DFT results

Formula & Symmetry & Case & Functional & IP [eV] \\
\hline
PbSbO$_{2}$I & Cmcm & (100) slab, 11.5-Å-thick slab & BEEF-vdW & 6.34 \\
HgZn$_{3}$S$_{3}$Se & R3m & (11$\bar{2}$0) slab, 9.8-Å-thick slab & BEEF-vdW & 6.07 \\
radium cadmium phosphide (RaCd$_{2}$P$_{2}$) & P$\bar{3}$m1 & (11$\bar{2}$0) slab, 4.4-Å-thick slab & GGA-PBEsol & 3.87 \\
hafnium sulfide (HfS$_{2}$) & - & point defect $\mathrm{Ti_{Hf}}$ in a sheet, doped with 6.25% titanium & vdW-DF2 & 6.74 \\
gallium aluminum antimonide (GaAlSb$_{2}$) & Pmn2$_{1}$ & (100) slab, 8.7-Å-thick slab & HSEsol+SOC & 5.12 \\
Li4SrBi2 & R-3m & (11-20) surface, 4.8 Å film & r²SCAN & 3.49 \\
CuI & - & sheet & HSE & 5.58 \\
pyrite-type ZnO$_{2}$ & - & (110) slab, 3.4-Å-thick slab & GGA-PBEsol & 6.09 \\
Ga$_{4}$NP$_{2}$As & P3m1 & (11$\bar{2}$0) slab, 7.4-Å-thick slab & r²SCAN & 5.44 \\
zirconium vanadium selenide (Zr$_{2}$VSe$_{6}$) & R$\bar{3}$ & 2D form, 1-layer slab & HSE06+D3(BJ) & 5.74 \\
calcium magnesium tungsten oxide (Ca$_{2}$MgWO$_{6}$) & P2$_{1}$/c & (010) slab, 5.6-Å-thick slab & GAM & 4.92 \\
Pb$_{4}$SnSe$_{2}$Te$_{3}$ & I4mm & (100) slab, 4.4-Å-thick slab & HSE & 5.06 \\